First-principles data

[DFT (r2SCAN)] tetragonal TiSi2C3 [I-4m2], uniaxially strained by +1.5% along [001]: average transverse strain = -0.419 %